According to r²SCAN+rVV10, the band of the bend of OH bonded to Hf and Si (mixed with the bend of OH bonded to Si; one mode per cell) at the reacting site after the step Hf-O-H* + AlMe3 → Hf-O-AlMe2* + CH4 (earlier: HfCl4 binds at O-H and loses Cl as HCl, then H2O replaces the grafted group's Cl with OH, releasing HCl (three times)) on α-cristobalite SiO$_{2}$(101) surface with 4.9 single silanol groups per nm² (simulation cell of 1.6 nm²) (remark: such values missed their lab check in r2SCAN+rVV10; the product may have lower forms) has a harmonic vibrational wavenumber ν̃ of 1082 cm⁻¹. According to r²SCAN+rVV10, a Cl atom (in Cl4HMo; bonded to Mo; 5.1 Å above the adsorbate-free surface's top heavy atom) of reacted MoOCl4 (split into Cl4Mo (on H) and O (on Si)) on H-terminated Si(100)-(2×1) (one H per dimer atom) (adsorption density 0.85 nm⁻²) (remark: other products may be lower) has a r(Cl-Mo) of 2.26 Å. At the ωB97M-V//r²SCAN+rVV10 level, the reaction CBr4(g) → CBr3* + Br* (dissociative adsorption) at the two atoms of one dimer (bare As and bare As) on bare GaAs(001)-β2(2×4) (top-dimer site, 2.55 nm² simulation cell) (remark: not checked against measurements; the adsorbed state is at another site) shows an E$_{ads}$ before reaction (negative = bound) of -0.45 eV. According to r2SCAN, Al substituting for Ge paired with Si substituting for Ge in quartz-type GeO$_{2}$ (charge -1, C1 symmetry, local vibrational mode: the 9th highest of 11, in a phonon gap) (remark: its lab check passed, but had no case like this) has a ²⁸Si→³⁰Si isotope shift of the harmonic frequency for the defect's Si atom of -1.5 cm⁻¹. According to r²SCAN+rVV10, a neutral Mg atom on Al's site in pristine AlN(11$\bar{2}$0) (simulation cell of area 1.07 nm²) (remark: its k-points omit Γ, so the gap may be too wide) has a calculated slab band gap with Mg in the top atomic layer of 0.71 eV and a calculated E$_{gap}$ (slab with surface states), Mg in the second atomic layer of 0.46 eV. At the HSE06 level, Cd substituting for Sn in rutile SnO$_{2}$ in P4$_{2}$/mnm (charge 0, spin 1, about D2h symmetry, nucleus: Sn with 6 O at 2.04 to 2.07 Å, 2.04 Å from the atom with the most spin, mean of 2 alike) (remark: the isotropic part lacks core polarization) shows an A(¹¹⁹Sn) principal value (smallest in magnitude) of 157 MHz, a principal ¹¹⁹Sn hyperfine coupling constant of intermediate magnitude of 158 MHz and a largest-magnitude ¹¹⁹Sn A-tensor principal component of 159 MHz. According to RPBE-D3//r²SCAN+rVV10, HfCp(NMe2)3 adsorbed on fluorinated bixbyite Y2O3(111), with 3.1 bridging F per nm² (associative (non-dissociative) adsorption at 0.52 nm⁻²) (remark: not checked against measurements) has an energy of adsorption, negative when adsorption is favorable of -1.35 eV. At the BEEF-vdW on rev-vdW-DF2 geometries level, an ordered monolayer of the thiol C18H38S (R-SH → RS* + ½ H2, R = octadecyl) on bare Ti(0001) (5.39 molecules per nm², 2 per cell) (remark: not checked against measurements; r2SCAN+rVV10's magnetism here may be an artefact; without spin, though the layer may be magnetic) shows a monolayer formation energy per molecule from the uncoated substrate and the vapor (negative values favorable) of -3.32 eV. At the HSE06 level, Nb on Zr's site in ZrO2 in Pca21 (with the pure elements as reservoirs) (remark: a hybrid suits this metal reservoir poorly; not checked against measurements) shows a formation energy at the VBM for charge state -4 of 23.29 eV. According to PBEsol on HSE06 geometries, N substituting for P paired with S substituting for P in GaP (charge 0, spin 1/2, about Cs symmetry, nucleus: Ga with 1 N at 2.05 Å, 2 P at 2.43 to 2.44 Å and 1 S at 2.59 Å, with the most spin) (remark: this charge is never the stable one) has a Voronoi spin population of the atom of 0.157 electrons. At the PBEsol level, a random distribution of Sb on the Al sublattice of NiAl in Pm$\bar{3}$m (11.8 defects per 100 lattice sites, i.e. 24% of the Al sublattice) (remark: a cell changed shape, which a film might not allow) shows a r.m.s. atomic displacement √⟨u²⟩ relative to the lattice sites of 0.21 Å and a maximum principal strain relative to the perfect crystal at equal volume, in any cell, ±2 percentage points of 3.2 %. According to DD-PBE0 on HSE06 geometries, Y substituting for Al paired with Zn substituting for Al in alpha-Al$_{2}$O$_{3}$ (charge +1, spin 1, about C1 symmetry, nucleus: Al with 6 O at 1.83 to 2.01 Å, 1.89 Å from the atom with the most spin) has a quadrupole coupling constant C$_{Q}$(²⁷Al) of -2.96 MHz and a Voronoi spin population of the atom of -0.009 electrons. According to PBEsol, the band of the Mo-C stretch of C bonded to three Mo and O (one mode per cell) at the reacting site after the step Ru(dmbd)(CO)3 → Ru(dmbd)(CO)2* + CO* (dmbd = 2,3-dimethylbutadiene) on uncovered (110) face of molybdenum (simulation cell of 1.1 nm²) (remark: not checked against measurements; the product may have lower forms) has an out-of-plane IR intensity per cell of 0.5 km/mol. At the r²SCAN on HSE06 geometries level, Fe substituting for Hf in hafnon (HfSiO$_{4}$) (charge -2, spin 2, about D2d symmetry, nucleus: Fe with 8 O at 2.16 to 2.39 Å, part of the defect and with the most spin) shows a Voronoi spin population of the atom of 3.729 electrons. According to rev-vdW-DF2//r²SCAN+rVV10, the reaction O-H* + O-Ta(NMe2)4* → (O)2Ta(NMe2)3* + HNMe2 (later ligand exchange; following O-H* + Ta(NMe2)5 → O-Ta(NMe2)4* + HNMe2; the grafted Ta is bonded to two O and one OH of the surface) on hydroxylated m-HfO$_{2}$(001) surface with 7.6 nm⁻² of bridging OH (simulation cell of area 1.06 nm²) (remark: not checked against measurements; other bonds change too) has a reaction energy ΔE with the products at infinite separation of -0.24 eV and a desorption energy E$_{des}$ of the gaseous product of 0.62 eV. At the PBE0-D3(BJ)/SMD//B3LYP-D4 level, the aqueous HO$_{2}$⁻ etch step that breaks the Ti-O bond of the TiO$_{2}$ model cluster Ti(OH)$_{3}$-OTi(OH)$_{3}$ but not the etchant's O-O bond (3 additional explicit H₂O, etchant at 1 mol L⁻¹, path starting with binding of the new group at the metal center) (remark: this method missed its lab check; includes the metal's uptake of water; the metal may hold too few waters; forms with a further bridge, which can be much lower, were left out) shows a Gibbs free energy of the first transition state (Ti-O bond formation) relative to the separated reactants at 25 °C of -19.8 kJ mol⁻¹ and a free energy of intermediate 1 (bond not yet cleaved, new ligand other than water bound to the metal) at 25 °C with respect to the separated reactants of -20.9 kJ mol⁻¹. At the HSE06 on r²SCAN geometries level, an O atom (bonded to 3 In and 1 Zn; 3.75 Å from the defect) at interstitial H (charge -1; as H on metal; nearest metals In at 1.8 Å, Zn at 2.1 Å, Ga at 2.7 Å, Zn at 3.1 Å and Ga at 3.5 Å) in amorphous InGaZnO_x (In/Ga/Zn molar ratio 3/2/1) (remark: such values missed their lab check; a learned potential made the glass; usually not the lowest form at this charge) shows a C_Q (e²qQ/h) of ¹⁷O of 2.57 MHz. According to HSE06 ΔSCF on r²SCAN+rVV10 geometries, a C atom (bonded to 3 H and C; C-C 1.53 Å) of intact adsorbed acetylacetone (enol) on ZnO(0001) (wurtzite, hydroxylated, 5.6 bridging OH/nm²) (adsorption density 0.92 nm⁻²) (remark: not checked against measurements; the slab has an unscreened polarization field; at best metastable, as a reacted form is lower; a bond of the surface opens) has a ΔE$_{B}$(C 1s) relative to C bound to 3 H and C (non-H neighbor at 1.49 Å) in the free Hacac molecule of -3.16 eV. According to harmonic transition-state theory on r²SCAN+rVV10//rev-vdW-DF2, the step HCOOH* → HCO* + OH* on the (10$\bar{1}$5) surface of ruthenium precovered with 1.8 (Cp) per nm² (A = 1.69 nm²) (remark: the same calculation in rev-vdW-DF2 missed its lab check on clean surfaces' barriers) has a log10 k$_{f}$(200 °C) in s⁻¹ of 9.0, a log10 k$_{f}$(300 °C) in s⁻¹ of 9.8, a log10 k$_{f}$(400 °C) in s⁻¹ of 10.3 and a lg(k$_{rev}$/s⁻¹) at 300 °C, site-normalised, unit coverages of -2.5. At the HSE06 level, regular Hf–O bond, near-interface, HfSiO$_{4}$ on Si(001) (1.4 Å into the amorphous HfSiO4 from interface 1, the upper (001) face of Si against HfSiO4, total charge 0, reaction: Hf-O + H2 → Hf-H + H-O) (remark: one path at one site in one model; not checked against measurements) shows an activation barrier in the forward direction of 2.47 eV, a reverse energy barrier of 0.22 eV and a ΔE$_{rxn}$ of 2.24 eV. According to r²SCAN-D4//ωB97X-D3(BJ), the gas-phase proton-transfer reaction Zr(CH$_{3}$O)$_{2}$Cl$_{2}$ + CH$_{3}$OH → Zr(CH$_{3}$O)$_{3}$Cl + HCl (remark: the same calculation in ωB97M-V missed its lab check on transition metals' reaction enthalpies) has an enthalpy of reaction at 298 K of 25.0 kJ mol⁻¹. According to HISS, F_i in a-In-Ga-Zn-O (In:Ga:Zn = 1:3:6) (remark: a learned potential made the glass; not checked against measurements; a lower hop is often missed; one hop doesn't show how mobile it is) has a spread (standard deviation) across sites of the lowest one-hop diffusion barrier of F, charge -1 of 0.54 eV. According to HSE06 on r²SCAN geometries, an H atom (of a hydroxyl; nearest O at 0.971 and 2.51 Å; its O has Ga at 1.93 Å (which has 4 O), Ga at 2.17 Å (5 O)) at interstitial H (charge +1; as a hydroxyl; nearest metals Ga at 2.4 Å, Ga at 2.7 Å, Ga at 2.7 Å, Ga at 3.4 Å and In at 3.5 Å) in amorphous In-Ga-Zn oxide (In:Ga:Zn = 2:3:1) (remark: such values missed their lab check, which had only other elements; a learned potential made the glass) has a ²H quadrupole coupling constant C_Q of 0.286 MHz and an electric field gradient asymmetry parameter of 0.04. According to ωB97M-V//ωB97X-D3(BJ), gas-phase protolytic ligand exchange between TiBr$_{4}$ and CH$_{3}$C(O)OH forming Ti(CH$_{3}$C(O)O)Br$_{3}$ and HBr (remark: this method missed its lab check on transition metals' reaction enthalpies) has an enthalpy of reaction at 298 K of 3.6 kJ mol⁻¹, a molar Gibbs energy change on reaction at 100 °C and a pressure of 1 bar of 7.1 kJ mol⁻¹, a molar Gibbs energy change on reaction at 200 °C and a pressure of 1 bar of 8.1 kJ mol⁻¹, a molar Gibbs energy change on reaction at 300 °C and a pressure of 1 bar of 9.0 kJ mol⁻¹ and a molar Gibbs energy change on reaction at 400 °C and a pressure of 1 bar of 9.9 kJ mol⁻¹. At the HSE06 on r²SCAN geometries level, an O atom (bonded to 3 Zn; 3.60 Å from the defect) at an O vacancy (charge +2; the missing O was bonded to 2 In and 1 Zn; nearest metals Zn at 2.3 Å, In at 2.3 Å, In at 2.8 Å, In at 3.1 Å and In at 3.2 Å) in amorphous In-Ga-Zn oxide (In:Ga:Zn = 2:1:3) (remark: such values missed their lab check; a learned potential made the glass) shows a C_Q (e²qQ/h) of ¹⁷O of 4.95 MHz. At the r²SCAN+rVV10 level, a ZrS$_{2}$ monolayer capped by HfSSe (S-Hf-Se from the bottom), with the cap layer shifted 1/6 of the long in-plane cell diagonal from AbC CaB stacking (site labels read bottom to top with capitals for anions, layers strained to one common lattice, AbC AbC stacking at 1/3) (remark: not checked against measurements) shows a total energy relative to the AbC AbC-stacked bilayer of 47.11 meV per unit cell, a vdW gap d$_{vdW}$ (atomic plane to atomic plane) of 3.345 Å and a dipole potential step (upper vacuum relative to lower vacuum) of -19.2 mV. At the PBEsol on r²SCAN geometries level, vacancy-mediated Zr diffusion in Mo$_{3}$Al in Pm$\bar{3}$n (occupying the Mo lattice site, associated with a missing Mo atom) (remark: the same calculation in r2SCAN missed its lab check; an upper bound) shows a diffusion activation energy at constant vacancy concentration of 3.31 eV. According to DLPNO-CCSD(T)/CBS//B3LYP-D4 plus ωB97M-V/SMD solvation, Si-H cleavage in SiH(NH$_{2}$)$_{2}$-H + HF$_{2}$⁻ (aq) (model cluster of hydrogen-rich nitride or polysilazane) (3 added explicit waters, c(etchant) = 1 mol/L, associative path instead of the lowest path located) (remark: this method missed its lab check) has an overall free-energy barrier ΔG‡ (25 °C, largest climb from the reactants or any earlier minimum) of 106.5 kJ mol⁻¹. According to r2SCAN, F substituting for S paired with O substituting for S in 2H-MoS$_{2}$ in P6$_{3}$/mmc (2H polytype, at the measured lattice, charge -1, Cs symmetry, local vibrational mode: the 3rd highest of 4) (remark: may lie within the host's longitudinal optical band) has an ω$_{harm}$ of 495 cm⁻¹. According to RPBE at r²SCAN's lattice, Fe on Ga's site next to interstitial Li in wurtzite GaN in P63mc (charge 0, Cs symmetry, local vibrational mode: the 3rd highest of 6, in a phonon gap) (remark: its lab check passed, but had no case like this) has an ω$_{harm}$ of 496 cm⁻¹. According to r²SCAN with half a core hole, an O atom (neighbours Ga at 1.99 Å (which has 5 O), In at 2.06 Å (4 O), In at 2.07 Å (5 O); 3.16 Å from the defect) at an O vacancy (charge 0; the missing O was bonded to 2 In, 1 Ga and 1 Zn; nearest metals Zn at 1.8 Å, In at 1.9 Å, In at 2.7 Å, Ga at 3.3 Å and Ga at 3.5 Å) in amorphous InGaZnO$_{4}$ quenched at 270 K/ps (1 eV line broadening, absolute energy scale set by the measured peak of ZnO) (remark: such values missed their lab check; a learned potential made the glass; includes a lasting rearrangement of the glass) has an onset energy of the oxygen K-edge NEXAFS spectrum at the 0.25 Mb level of 531.25 eV, an O K-edge XAS centroid (528–548 eV) of 538.56 eV, an O K-edge XANES peak energy (peak 1 of 3) of 533.1 eV, an O K-edge NEXAFS peak energy (2nd peak out of 3) of 534.9 eV and an O K-edge XAS peak energy E$_{peak}$ (3rd of 3) of 540.2 eV. At the RPBE//rev-vdW-DF2 level, the overall reaction WCl$_{5}$(g) + (5/6) (CH$_{3}$)$_{3}$CNH$_{2}$(g) → W(s) + (5/6) CH$_{3}$CCH(g) + (5/6) HCN(g) + 5 HCl(g) (remark: this method missed its lab check, putting depositions too far uphill) shows an electronic energy of reaction of 4.57 eV, a Δ$_{r}$G at 200 °C, p$_{i}$ = 1 bar for every gas of 0.66 eV, a Δ$_{r}$G at 300 °C, p$_{i}$ = 1 bar for every gas of -0.02 eV and a Δ$_{r}$G at 400 °C, p$_{i}$ = 1 bar for every gas of -0.70 eV.